Computed values

We ran DFT-r2SCAN on a C dopant on an O site (CO) in monoclinic hafnia (O sublattice position coordinated by 3 Hf atoms, mean separation 2.08 Å, total spin magnetization 0 μB (charge state +4), 1 μB (charge state +3), metastable state of the +3 defect) (remark: it has rearranged away from the named sites; the host also self-traps holes; such barriers missed their lab check, and real ones can be far lower) and found that its height of the crossing point above the initial-state minimum in the configuration coordinate diagram, hole capture at q = +3 is 0.09 eV and its Marcus barrier for valence-band hole capture by the +3 charge state is 0.14 eV. When a P dopant on a N site (PN) in beta-silicon nitride (N sublattice position coordinated by 3 Si atoms, mean separation 1.73 Å, total spin magnetization 1 μB (charge state +1), 0 μB (charge state 0), metastable state of the 0 defect) is calculated with DFT-HSE06 (remark: one charge is never the lowest (negative U); such barriers missed their lab check, and real ones can be far lower), the height of the crossing point above the initial-state minimum in the configuration coordinate diagram, hole capture at q = 0 is 0.63 eV and the Marcus barrier for valence-band hole capture by the 0 charge state is 0.48 eV. We ran DFT-r2SCAN on a Re dopant on a Zr site (ReZr) in monoclinic zirconium dioxide (P21/c) (total magnetization (μB): 0 for q = +3, 1 for q = +2) (remark: the host also self-traps holes; such barriers missed their lab check, and real ones can be far lower) and found that its height of the crossing point above the initial-state minimum in the configuration coordinate diagram, hole capture at q = +2 is 0.01 eV and its Marcus barrier for valence-band hole capture by the +2 charge state is 0.01 eV. When an Ir dopant on a Si site (IrSi) in low quartz (silicon dioxide) (total magnetic moment 2 μB for q = +1 and 3 μB for q = 0, metastable configuration at q = +1) is calculated with HISS (remark: from an extrapolated curve; such barriers missed their lab check, and real ones can be far lower), the height of the crossing point above the initial-state minimum in the configuration coordinate diagram, hole capture at q = 0 is 0.15 eV. We ran DFT-HSE06 on a Ti interstitial defect (Ti_i) in 4H-silicon carbide (total magnetization (μB): 2 for q = +2, 3 for q = +1) (remark: such barriers missed their lab check, and real ones can be far lower) and found that its Eb,n (classical, CC diagram, q = +2 before capture) is 0.85 eV, its Marcus activation energy for electron capture by the defect in charge state +2 is 0.60 eV, its height of the crossing point above the initial-state minimum in the configuration coordinate diagram, hole capture at q = +1 is 1.61 eV and its Marcus barrier for valence-band hole capture by the +1 charge state is 1.86 eV. We ran DD-r²SCAN on a W dopant on a Ga site (WGa) in beta-gallium(III) oxide (6-fold O-coordinated Ga site, mean distance 2.00 Å, total magnetic moment 2 μB for q = +1 and 3 μB for q = 0) (remark: the carrier changes its orbital on the way; such barriers missed their lab check, and real ones can be far lower) and found that its Eb,n (classical, CC diagram, q = +1 before capture) is 0.00 eV and its Marcus activation energy for electron capture by the defect in charge state +1 is 0.00 eV. We ran DFT-HSE06 on a N interstitial defect (N_i) in monoclinic IGZO (P2/m) (no cation disorder, net spin moment 2 μB in charge state +1 and 1 μB in charge state 0, charge state +1 being a metastable configuration) (remark: one charge is never the lowest (negative U); such barriers missed their lab check, and real ones can be far lower) and found that its Eb,n (classical, CC diagram, q = +1 before capture) is 0.01 eV, its Marcus activation energy for electron capture by the defect in charge state +1 is 0.01 eV, its height of the crossing point above the initial-state minimum in the configuration coordinate diagram, hole capture at q = 0 is 0.09 eV and its Marcus barrier for valence-band hole capture by the 0 charge state is 0.05 eV. When an As dopant on a Ga site (AsGa) in hexagonal gallium(III) nitride (total magnetization (μB): 0 for q = +2, 1 for q = +1) is calculated with HISS (remark: one charge is never the lowest (negative U); from an extrapolated curve; such barriers missed their lab check, and real ones can be far lower), the Eb,n (classical, CC diagram, q = +2 before capture) is 0.16 eV, the Marcus activation energy for electron capture by the defect in charge state +2 is 0.18 eV and the Marcus barrier for valence-band hole capture by the +1 charge state is 0.54 eV.